Relaxed structures from a DFT study of a Si dangling bond (backed by two C and one O) near the interface of SiO2 on 3C-SiC(001)

They can include metastable forms and reference structures, such as a clean host or a free molecule. Learned potentials proposed many of the starting structures, and made any amorphous part.

A reaction's end (C78H5O73Si115, net moment 1 μB), relaxed in r2SCAN:
271
Lattice="11.1075 0 0 0 11.1075 0 -0.1106 0.0159 25.7535" pbc="T T T"
O 9.466 7.996 0.008
O 4.939 9.203 0.017
Si 0.571 4.383 0.49
Si 3.508 5.716 0.483
Si 7.89 4.893 0.556
Si 5.767 7.93 0.598
Si 8.608 9.253 0.595
Si 2.711 1.567 0.667
Si 10.987 0.112 0.816
Si 6.666 1.005 0.756
Si 9.384 2.445 0.818
Si 5.158 3.362 0.828
Si 10.231 6.857 0.832
Si 1.48 8.868 0.758
Si 4.19 10.298 0.899
C 2.071 5.07 1.555
C 4.605 6.844 1.609
C 6.471 4.302 1.735
C 7.198 8.57 1.664
C 1.265 0.945 1.763
C 8.043 1.687 1.848
C 3.822 2.53 1.822
C 10.644 3.433 1.764
C 8.92 5.941 1.764
C 0.397 7.765 1.813
C 9.706 10.267 1.777
C 5.501 0.051 1.878
C 2.868 9.45 1.863
Si 2.918 3.846 2.794
Si 5.528 5.591 2.764
Si 1.268 6.409 2.776
Si 8.031 7.256 2.797
Si 3.753 8.1 2.813
Si 8.878 0.413 2.9
Si 0.413 2.199 2.861
Si 7.249 3.02 2.898
Si 9.786 4.698 2.872
Si 10.596 9.005 2.891
Si 6.377 9.84 2.856
Si 2.065 10.748 2.92
Si 4.654 1.304 2.953
C 10.21 1.305 3.934
C 4.224 4.728 3.87
C 11.083 5.574 3.911
C 6.765 6.437 3.911
C 2.514 7.244 3.917
C 9.313 8.116 3.926
C 5.064 8.965 3.908
C 3.357 0.458 4.004
C 5.945 2.179 3.984
C 1.671 3.034 3.956
C 8.517 3.866 3.978
C 0.774 9.871 3.966
C 7.625 10.671 3.987
Si 11.044 0.037 5.049
Si 9.363 2.579 5.045
Si 5.069 3.463 5.021
Si 0.812 4.304 5.032
Si 7.636 5.159 5.022
Si 3.374 5.988 5.005
Si 10.203 6.849 5.006
Si 5.919 7.704 5.017
Si 1.65 8.553 5.01
Si 8.482 9.395 5.047
Si 4.218 10.254 5.033
Si 6.784 0.87 5.054
Si 2.509 1.751 5.06
C 5.496 0.01 6.13
C 1.223 0.889 6.136
C 8.075 1.723 6.124
C 3.795 2.603 6.129
C 10.64 3.445 6.131
C 6.352 4.311 6.109
C 2.093 5.152 6.116
C 8.923 6.005 6.114
C 4.639 6.853 6.107
C 0.371 7.707 6.1
C 7.2 8.549 6.129
C 2.928 9.409 6.113
C 9.77 10.265 6.12
Si 8.924 0.439 7.208
Si 4.644 1.305 7.211
Si 0.376 2.163 7.23
Si 7.213 3.017 7.192
Si 2.937 3.876 7.216
Si 9.775 4.726 7.213
Si 5.494 5.582 7.199
Si 1.229 6.434 7.198
Si 8.07 7.281 7.217
Si 3.781 8.133 7.202
Si 10.634 8.99 7.201
Si 6.357 9.838 7.218
Si 2.074 10.702 7.211
C 3.35 0.455 8.305
C 10.198 1.289 8.302
C 5.94 2.162 8.281
C 1.658 3.026 8.317
C 8.49 3.859 8.291
C 4.215 4.734 8.292
C 11.062 5.587 8.303
C 6.775 6.421 8.292
C 2.492 7.297 8.293
C 9.367 8.142 8.301
C 5.061 8.989 8.298
C 0.793 9.847 8.302
C 7.656 10.692 8.297
Si 11.043 0.01 9.408
Si 6.808 0.878 9.362
Si 2.504 1.745 9.407
Si 9.343 2.567 9.38
Si 5.082 3.448 9.363
Si 0.8 4.309 9.404
Si 7.627 5.137 9.375
Si 3.341 6.016 9.371
Si 10.221 6.871 9.403
Si 5.922 7.703 9.374
Si 1.638 8.572 9.4
Si 8.526 9.423 9.398
Si 4.202 10.275 9.383
C 5.516 0.036 10.411
C 8.921 5.994 10.432
C 7.24 8.546 10.433
C 1.195 0.88 10.488
C 8.086 1.704 10.484
C 3.814 2.625 10.464
C 10.616 3.42 10.463
C 6.35 4.271 10.476
C 2.071 5.2 10.492
C 4.611 6.858 10.453
C 0.384 7.745 10.539
C 2.901 9.423 10.494
C 9.793 10.269 10.553
Si 4.685 1.319 11.502
Si 2.949 3.931 11.548
Si 9.742 4.702 11.506
Si 5.471 5.582 11.522
Si 8.087 7.259 11.527
Si 6.375 9.843 11.452
Si 8.934 0.452 11.648
Si 0.353 2.163 11.588
Si 7.226 2.967 11.562
Si 1.217 6.464 11.645
Si 3.763 8.129 11.562
Si 2.054 10.731 11.578
Si 10.65 9.001 11.696
C 3.393 0.497 12.536
C 6.767 6.428 12.542
C 5.098 9.017 12.5
C 1.693 3.033 12.569
C 8.465 3.861 12.619
C 10.989 5.549 12.591
C 7.608 10.644 12.603
C 5.971 2.109 12.685
C 4.205 4.78 12.694
C 9.362 8.053 12.737
C 10.171 1.348 12.832
C 2.5 7.303 12.838
C 0.804 9.925 12.827
Si 5.997 7.782 13.543
Si 4.245 10.302 13.518
Si 2.651 1.825 13.611
Si 0.778 4.274 13.595
Si 7.482 5.09 13.621
Si 6.63 0.643 13.721
Si 5.075 3.442 13.667
Si 8.383 9.328 13.724
Si 9.419 2.818 13.845
Si 9.956 6.565 13.773
Si 3.623 6.159 13.906
Si 1.859 8.778 13.886
Si 0.167 0.262 13.951
O 3.845 2.631 14.436
O 6.272 4.294 14.437
O 4.887 7.059 14.434
O 3.176 9.557 14.443
O 5.334 11.05 14.424
O 1.52 1.059 14.477
O 10.745 3.525 14.456
H 1.705 4.905 14.49
O 8.628 5.866 14.461
O 7.12 8.539 14.452
O 7.556 0.643 15.043
O 10.869 6.581 15.096
O 8.546 2.838 15.239
O 1.175 8.59 15.341
O 10.604 0.011 15.428
O 3.229 5.729 15.427
Si 7.902 1.699 16.201
Si 0.443 7.479 16.229
H 8.727 9.6 16.249
H 8.176 9.809 16.697
Si 10.554 0.723 16.9
O 0.268 2.112 16.916
O 2.1 4.038 16.925
Si 2.655 5.551 16.917
O 6.57 2.039 17.039
H 5.843 9.487 17.027
O 1.446 6.607 17.138
O 9.009 1.116 17.2
O 10.443 8.13 17.169
Si 1.206 3.046 17.822
O 5.711 4.252 17.947
O 6.044 9.556 17.963
O 3.69 5.827 18.129
O -0.051 10.865 18.093
O 6.061 6.906 18.2
Si 6.096 2.754 18.413
O 2.206 2.016 18.568
Si 5.213 5.617 18.647
Si 9.809 7.815 18.619
O 8.271 8.212 18.572
Si 6.683 8.294 18.748
O 0.344 3.987 18.82
O 9.901 6.219 18.887
O 4.82 2.031 19.148
O 7.395 2.816 19.376
Si 10.618 10.432 19.594
Si 3.301 2.172 19.736
Si 10.61 5.027 19.719
O 10.594 8.796 19.669
O 9.102 10.928 19.848
O 5.457 5.44 20.237
O 3.106 3.659 20.324
O 6.409 8.523 20.33
O 9.505 4.109 20.466
O 0.443 0.081 20.681
Si 8.203 3.184 20.731
O 0.466 5.855 20.724
O 2.852 1.183 20.944
O 2.077 8.205 20.858
O 6.671 11.104 20.858
O 4.292 9.775 21.127
Si 8.259 0.238 21.153
Si 5.893 9.729 21.279
Si 1.584 6.753 21.437
O 8.58 1.793 21.473
O 2.956 5.902 21.495
Si 1.571 0.557 21.745
O 7.225 4.015 21.69
Si 5.928 4.954 21.706
Si 3.211 4.346 21.779
Si 3.005 9.134 21.853
O 4.699 4.123 22.354
O 8.712 10.364 22.385
O 2.111 10.331 22.465
O 6.272 6.216 22.616
O 2.118 3.829 22.823
O 6.311 9.501 22.837
O 0.984 1.556 22.904
O 1.142 7.003 22.989
O 3.465 8.199 23.094
O 8.176 7.796 23.32
Si 7.854 9.389 23.364
Si 1.446 2.808 23.855
Si 7.088 6.726 23.89
Si 2.384 7.367 23.967
O 2.99 6.088 24.7
O 0.38 3.588 24.801
O 7.706 5.589 24.835
O 6.04 7.356 24.921
O 8.087 9.878 24.888
O 2.459 2.396 25.034
O 1.959 8.216 25.221
H 7.046 0.24 25.414
O 3.328 0.289 25.75
O 10.055 1.276 25.737
O 5.766 2.226 25.716
O 8.506 3.567 25.705
O 4.341 4.511 25.718
O 10.882 5.776 25.69
O 0.527 10.078 25.749

A reaction's end (C78H5O73Si115, net moment 1 μB), relaxed in r2SCAN:
271
Lattice="11.1075 0 0 0 11.1075 0 -0.1106 0.0159 25.7535" pbc="T T T"
O 9.468 7.992 0.003
O 4.941 9.198 0.013
Si 0.573 4.378 0.485
Si 3.511 5.712 0.478
Si 7.892 4.888 0.551
Si 5.769 7.926 0.593
Si 8.61 9.248 0.591
Si 2.713 1.563 0.663
Si 10.989 0.108 0.812
Si 6.669 1.001 0.751
Si 9.386 2.44 0.813
Si 5.161 3.357 0.824
Si 10.233 6.853 0.827
Si 1.482 8.863 0.753
Si 4.192 10.294 0.894
C 2.073 5.066 1.55
C 4.608 6.84 1.604
C 6.473 4.297 1.731
C 7.2 8.565 1.66
C 1.267 0.941 1.758
C 8.045 1.683 1.844
C 3.824 2.525 1.817
C 10.646 3.429 1.76
C 8.922 5.936 1.759
C 0.398 7.76 1.809
C 9.708 10.263 1.772
C 5.503 0.046 1.873
C 2.87 9.446 1.858
Si 2.921 3.841 2.789
Si 5.531 5.586 2.76
Si 1.27 6.404 2.772
Si 8.033 7.251 2.792
Si 3.755 8.095 2.809
Si 8.88 0.408 2.896
Si 4.657 1.299 2.948
Si 0.416 2.194 2.856
Si 7.252 3.015 2.893
Si 9.788 4.694 2.867
Si 10.598 9.001 2.887
Si 6.379 9.835 2.851
Si 2.067 10.743 2.915
C 10.212 1.3 3.929
C 4.226 4.723 3.865
C 11.085 5.569 3.906
C 6.767 6.433 3.906
C 2.516 7.239 3.912
C 9.315 8.112 3.921
C 5.067 8.96 3.903
C 3.359 0.454 3.999
C 5.947 2.174 3.979
C 1.673 3.03 3.951
C 8.52 3.861 3.973
C 0.776 9.867 3.961
C 7.628 10.666 3.983
Si 11.047 0.032 5.044
Si 6.787 0.865 5.049
Si 9.365 2.575 5.04
Si 5.071 3.458 5.017
Si 0.815 4.3 5.027
Si 7.638 5.155 5.017
Si 3.377 5.983 5
Si 10.205 6.844 5.001
Si 5.921 7.699 5.012
Si 1.653 8.549 5.005
Si 8.484 9.39 5.042
Si 4.22 10.249 5.028
Si 2.511 1.746 5.055
C 5.498 0.005 6.125
C 1.225 0.884 6.132
C 8.078 1.719 6.12
C 3.798 2.598 6.125
C 10.642 3.44 6.126
C 6.354 4.306 6.104
C 2.095 5.147 6.111
C 8.925 6.001 6.109
C 4.641 6.848 6.102
C 0.373 7.703 6.095
C 7.202 8.544 6.124
C 2.931 9.404 6.108
C 9.772 10.261 6.115
Si 8.927 0.434 7.203
Si 4.647 1.3 7.206
Si 0.378 2.159 7.225
Si 7.215 3.012 7.187
Si 2.939 3.871 7.211
Si 9.778 4.721 7.208
Si 5.497 5.577 7.194
Si 1.231 6.429 7.193
Si 8.072 7.276 7.212
Si 3.783 8.128 7.197
Si 10.636 8.986 7.196
Si 6.359 9.834 7.213
Si 2.076 10.697 7.206
C 3.352 0.451 8.3
C 10.2 1.284 8.297
C 5.943 2.158 8.276
C 1.66 3.022 8.312
C 8.492 3.854 8.286
C 4.217 4.73 8.287
C 11.064 5.582 8.298
C 6.777 6.416 8.287
C 2.494 7.292 8.288
C 9.37 8.138 8.296
C 5.063 8.984 8.293
C 0.795 9.842 8.297
C 7.658 10.687 8.292
Si 11.045 0.006 9.402
Si 6.81 0.873 9.357
Si 2.506 1.741 9.402
Si 9.346 2.563 9.376
Si 5.084 3.444 9.358
Si 0.803 4.305 9.399
Si 7.63 5.132 9.37
Si 3.344 6.012 9.366
Si 10.223 6.867 9.398
Si 5.924 7.699 9.369
Si 1.64 8.568 9.395
Si 8.528 9.418 9.393
Si 4.205 10.27 9.378
C 5.519 0.032 10.406
C 8.924 5.989 10.427
C 4.613 6.854 10.447
C 7.243 8.541 10.427
C 1.197 0.875 10.483
C 8.089 1.7 10.479
C 3.816 2.621 10.459
C 10.618 3.416 10.459
C 6.352 4.267 10.47
C 2.074 5.195 10.487
C 0.387 7.74 10.534
C 2.904 9.419 10.489
C 9.795 10.264 10.547
Si 6.378 9.839 11.447
Si 4.688 1.315 11.496
Si 2.951 3.927 11.542
Si 9.745 4.698 11.501
Si 5.473 5.577 11.516
Si 8.089 7.254 11.521
Si 8.937 0.448 11.643
Si 0.356 2.158 11.583
Si 7.229 2.962 11.557
Si 1.219 6.46 11.64
Si 3.766 8.124 11.557
Si 2.056 10.726 11.573
Si 10.652 8.996 11.691
C 3.396 0.493 12.53
C 6.769 6.424 12.537
C 5.101 9.012 12.495
C 1.695 3.029 12.564
C 8.467 3.857 12.614
C 10.991 5.545 12.586
C 7.611 10.64 12.599
C 5.974 2.104 12.68
C 4.207 4.775 12.688
C 9.364 8.049 12.732
C 10.173 1.344 12.827
C 2.502 7.298 12.833
C 0.807 9.92 12.822
Si 5.999 7.777 13.538
Si 4.248 10.297 13.513
Si 2.653 1.821 13.606
Si 0.781 4.27 13.59
Si 7.484 5.085 13.615
Si 6.632 0.639 13.716
Si 5.077 3.437 13.661
Si 8.385 9.323 13.719
Si 9.421 2.814 13.84
Si 9.958 6.561 13.768
Si 0.17 0.257 13.945
Si 3.626 6.154 13.899
Si 1.861 8.773 13.881
O 3.848 2.627 14.431
O 6.275 4.289 14.431
O 4.889 7.054 14.428
O 7.121 8.534 14.447
O 3.178 9.553 14.438
O 5.337 11.046 14.419
O 1.523 1.055 14.472
O 10.747 3.521 14.45
H 1.708 4.902 14.485
O 8.63 5.862 14.455
O 7.558 0.641 15.038
O 10.87 6.577 15.092
O 8.549 2.836 15.234
O 1.179 8.584 15.336
O 3.234 5.721 15.42
O 10.607 11.113 15.423
Si 7.905 1.697 16.196
Si 0.447 7.473 16.225
H 8.722 9.606 16.227
H 8.202 9.806 16.715
Si 10.557 0.718 16.895
O 0.273 2.107 16.908
O 2.107 4.03 16.918
Si 2.661 5.543 16.91
O 6.574 2.035 17.035
H 5.871 9.498 17.019
O 1.45 6.598 17.131
O 9.013 1.113 17.194
O 10.45 8.124 17.168
Si 1.21 3.041 17.815
O 5.721 4.251 17.942
O 6.046 9.556 17.961
O 3.695 5.821 18.122
O -0.05 10.861 18.088
O 6.064 6.905 18.195
Si 6.1 2.752 18.41
O 2.207 2.011 18.564
Si 5.218 5.614 18.641
Si 9.812 7.811 18.616
O 8.274 8.209 18.563
Si 6.686 8.293 18.743
O 0.346 3.986 18.808
O 9.901 6.216 18.889
O 4.822 2.032 19.143
O 7.399 2.811 19.373
Si 10.619 10.43 19.59
Si 3.303 2.169 19.731
Si 10.614 5.022 19.713
O 10.594 8.794 19.667
O 9.104 10.928 19.844
O 5.461 5.438 20.23
O 3.105 3.657 20.319
O 6.414 8.52 20.325
O 9.513 4.101 20.461
O 0.446 0.079 20.675
Si 8.208 3.18 20.728
O 0.475 5.847 20.717
O 2.857 1.18 20.939
O 2.081 8.2 20.852
O 6.673 11.102 20.855
Si 8.261 0.235 21.15
O 4.295 9.771 21.123
Si 5.896 9.725 21.275
Si 1.59 6.748 21.432
O 8.581 1.79 21.472
O 2.963 5.899 21.493
Si 1.574 0.555 21.739
O 7.233 4.018 21.684
Si 5.932 4.951 21.699
Si 3.216 4.342 21.774
Si 3.007 9.13 21.848
O 4.705 4.115 22.345
O 8.714 10.359 22.381
O 2.113 10.328 22.459
O 6.271 6.213 22.612
O 2.124 3.826 22.821
O 6.313 9.496 22.833
O 0.988 1.554 22.899
O 1.146 6.997 22.983
O 3.466 8.197 23.091
O 8.178 7.791 23.315
Si 7.856 9.384 23.359
Si 1.449 2.804 23.851
Si 7.09 6.721 23.885
Si 2.387 7.362 23.962
O 2.996 6.085 24.695
O 0.383 3.584 24.796
O 7.707 5.584 24.829
O 6.043 7.352 24.916
O 8.089 9.873 24.883
O 2.462 2.391 25.03
O 1.957 8.208 25.217
H 7.048 0.235 25.409
O 3.33 0.285 25.745
O 10.057 1.271 25.732
O 5.769 2.221 25.711
O 8.509 3.563 25.7
O 4.343 4.506 25.714
O 10.884 5.772 25.686
O 0.529 10.074 25.745

A reaction's end (C78H5O73Si115, net moment 1 μB), relaxed in r2SCAN:
271
Lattice="11.1075 0 0 0 11.1075 0 -0.1106 0.0159 25.7535" pbc="T T T"
O 9.471 7.991 0.004
O 4.945 9.199 0.012
Si 0.575 4.378 0.489
Si 7.896 4.888 0.547
Si 3.509 5.711 0.476
Si 5.773 7.926 0.593
Si 8.613 9.248 0.592
Si 6.67 1.001 0.749
Si 2.717 1.564 0.66
Si 10.992 0.105 0.81
Si 9.389 2.439 0.811
Si 5.162 3.359 0.822
Si 10.236 6.852 0.827
Si 1.489 8.864 0.755
Si 4.194 10.294 0.893
C 2.075 5.063 1.551
C 4.609 6.839 1.601
C 6.476 4.297 1.728
C 7.203 8.565 1.66
C 1.27 0.94 1.756
C 8.047 1.681 1.841
C 3.827 2.525 1.816
C 10.647 3.427 1.761
C 8.925 5.935 1.758
C 0.404 7.759 1.806
C 9.711 10.261 1.772
C 5.506 0.046 1.872
C 2.874 9.448 1.861
Si 2.924 3.839 2.789
Si 5.533 5.585 2.758
Si 1.273 6.402 2.771
Si 8.036 7.249 2.791
Si 3.758 8.095 2.808
Si 8.883 0.407 2.894
Si 4.659 1.298 2.947
Si 0.418 2.192 2.856
Si 7.254 3.014 2.891
Si 9.79 4.692 2.867
Si 10.602 8.999 2.885
Si 6.381 9.834 2.85
Si 2.071 10.744 2.915
C 10.215 1.298 3.928
C 4.229 4.722 3.865
C 11.088 5.567 3.905
C 6.77 6.43 3.905
C 2.519 7.237 3.911
C 9.319 8.109 3.92
C 5.07 8.958 3.902
C 3.362 0.453 3.999
C 5.95 2.172 3.978
C 1.676 3.027 3.951
C 8.522 3.858 3.973
C 0.779 9.865 3.961
C 7.63 10.664 3.982
Si 11.05 0.029 5.044
Si 6.789 0.863 5.048
Si 9.368 2.572 5.039
Si 5.074 3.456 5.016
Si 0.817 4.297 5.027
Si 7.641 5.152 5.016
Si 3.38 5.981 4.999
Si 10.208 6.841 5
Si 5.923 7.697 5.011
Si 1.656 8.546 5.004
Si 8.487 9.387 5.041
Si 4.223 10.247 5.027
Si 2.514 1.744 5.055
C 1.228 0.881 6.131
C 8.081 1.715 6.118
C 3.801 2.595 6.124
C 10.645 3.437 6.125
C 6.357 4.302 6.104
C 2.098 5.144 6.11
C 8.928 5.997 6.108
C 4.644 6.845 6.102
C 0.376 7.699 6.094
C 7.205 8.541 6.123
C 2.934 9.401 6.107
C 9.775 10.257 6.114
C 5.501 11.11 6.123
Si 8.929 0.43 7.202
Si 4.65 1.296 7.205
Si 0.381 2.155 7.224
Si 7.218 3.007 7.186
Si 2.942 3.867 7.21
Si 9.78 4.716 7.207
Si 5.499 5.573 7.193
Si 1.234 6.425 7.192
Si 8.074 7.272 7.211
Si 3.785 8.125 7.196
Si 10.639 8.982 7.195
Si 6.362 9.83 7.212
Si 2.079 10.694 7.205
C 3.356 0.446 8.3
C 10.203 1.279 8.296
C 5.947 2.152 8.275
C 1.663 3.017 8.311
C 8.495 3.848 8.286
C 4.22 4.725 8.286
C 11.067 5.578 8.297
C 6.78 6.411 8.286
C 2.496 7.289 8.286
C 9.372 8.133 8.295
C 5.066 8.98 8.292
C 0.797 9.838 8.296
C 7.662 10.682 8.29
Si 6.816 0.867 9.357
Si 2.509 1.736 9.4
Si 9.349 2.556 9.376
Si 5.087 3.438 9.356
Si 0.805 4.3 9.398
Si 7.632 5.125 9.368
Si 3.346 6.007 9.364
Si 10.226 6.862 9.397
Si 5.926 7.694 9.368
Si 1.641 8.564 9.394
Si 8.53 9.413 9.391
Si 4.209 10.265 9.38
Si 11.047 11.108 9.401
C 5.527 0.024 10.409
C 8.926 5.981 10.424
C 4.614 6.848 10.445
C 7.245 8.535 10.425
C 1.2 0.871 10.481
C 8.094 1.69 10.483
C 3.82 2.615 10.457
C 10.622 3.41 10.458
C 6.355 4.259 10.469
C 2.076 5.191 10.484
C 0.387 7.737 10.534
C 2.904 9.415 10.488
C 9.797 10.259 10.546
Si 4.694 1.309 11.494
Si 2.954 3.922 11.538
Si 9.748 4.691 11.5
Si 5.473 5.569 11.513
Si 8.091 7.243 11.514
Si 6.385 9.831 11.45
Si 8.942 0.435 11.65
Si 0.36 2.153 11.582
Si 7.233 2.955 11.557
Si 1.219 6.455 11.637
Si 3.765 8.118 11.553
Si 2.057 10.723 11.572
Si 10.647 8.991 11.691
C 3.402 0.488 12.526
C 6.769 6.413 12.53
C 5.1 9.003 12.491
C 1.701 3.024 12.559
C 8.471 3.849 12.614
C 10.994 5.539 12.584
C 7.625 10.617 12.616
C 5.98 2.095 12.68
C 4.207 4.768 12.686
C 9.353 8.039 12.722
C 10.181 1.338 12.833
C 2.499 7.293 12.828
C 0.804 9.923 12.827
Si 5.987 7.758 13.531
Si 4.25 10.289 13.509
Si 2.671 1.823 13.599
Si 0.785 4.264 13.587
Si 7.487 5.08 13.612
Si 6.637 0.627 13.719
Si 5.086 3.433 13.658
Si 8.366 9.276 13.729
Si 9.425 2.809 13.843
Si 9.959 6.557 13.762
Si 3.614 6.146 13.897
Si 1.861 8.771 13.875
Si 0.197 0.276 13.959
O 3.859 2.626 14.431
O 10.753 3.516 14.449
O 6.28 4.284 14.43
O 4.881 7.036 14.423
O 7.101 8.502 14.449
O 3.18 9.545 14.432
O 5.338 11.036 14.417
O 1.551 1.065 14.478
H 1.713 4.891 14.483
O 8.634 5.855 14.452
H 9.225 9.778 14.792
O 7.547 0.638 15.05
O 10.871 6.584 15.087
O 8.558 2.825 15.24
O 1.174 8.595 15.329
O 3.208 5.737 15.421
O 10.659 0.062 15.452
Si 7.901 1.694 16.203
Si 0.438 7.49 16.219
H 8.321 9.734 16.51
Si 10.564 0.755 16.922
O 2.101 4.06 16.949
Si 2.652 5.575 16.92
O 6.569 2.048 17.035
O 0.233 2.168 16.951
H 5.988 9.616 17.008
O 1.436 6.625 17.14
O 10.435 8.158 17.143
O 9.001 1.091 17.201
Si 1.192 3.087 17.849
O 5.698 4.258 17.952
O 5.965 9.561 17.967
O 3.698 5.865 18.118
O -0.032 10.899 18.111
O 6.094 6.902 18.201
Si 6.084 2.758 18.409
O 8.26 8.29 18.495
O 2.176 2.038 18.589
Si 5.216 5.633 18.644
Si 9.787 7.85 18.588
Si 6.674 8.32 18.722
O 0.341 4.045 18.842
O 9.854 6.254 18.872
O 4.805 2.028 19.132
O 7.381 2.814 19.375
Si 10.622 10.446 19.601
Si 3.294 2.176 19.738
Si 10.57 5.073 19.719
O 10.575 8.81 19.653
O 9.112 10.956 19.855
O 5.439 5.46 20.237
O 3.119 3.664 20.328
O 6.424 8.533 20.311
O 9.469 4.142 20.455
O 0.453 0.064 20.702
Si 8.182 3.196 20.73
O 0.4 5.917 20.736
O 2.855 1.185 20.946
O 2.059 8.23 20.865
O 6.676 11.113 20.861
O 4.302 9.768 21.122
Si 8.262 0.255 21.158
Si 5.904 9.73 21.271
Si 1.549 6.782 21.44
O 8.576 1.813 21.477
O 2.907 5.91 21.47
O 7.191 4.012 21.688
Si 5.913 4.976 21.705
Si 1.583 0.553 21.756
Si 3.192 4.364 21.776
Si 3.015 9.135 21.855
O 4.677 4.173 22.372
O 8.718 10.379 22.388
O 2.14 10.339 22.485
O 6.29 6.237 22.603
O 2.102 3.834 22.817
O 6.323 9.494 22.828
O 0.989 1.552 22.911
O 1.133 7.025 23
O 3.476 8.183 23.083
O 8.194 7.801 23.319
Si 7.864 9.393 23.36
Si 1.448 2.807 23.855
Si 7.104 6.731 23.884
Si 2.39 7.367 23.966
O 2.979 6.077 24.695
O 0.381 3.579 24.804
O 7.715 5.585 24.825
O 6.054 7.355 24.917
O 8.093 9.877 24.887
O 2.469 2.398 25.029
O 1.996 8.224 25.225
H 7.045 0.236 25.404
O 3.332 0.285 25.744
O 10.059 1.269 25.732
O 5.77 2.222 25.71
O 8.512 3.562 25.699
O 4.346 4.509 25.712
O 10.888 5.771 25.686
O 0.531 10.069 25.743
